* Au2 Cu3 Pd3 in #65: EAM (force field) (remark: doubtful: the cell and its end members may not have kept one structure) mixing enthalpy with respect to Cmmm Pd3Cu5 and Cmmm Pd3Au5 -56.51 meV atom⁻¹